At the r2SCAN meta-GGA level, FrRb2Ag3Sb2 (R-3m) shows a hole mass (harmonic mean over directions) of 0.641 m_e.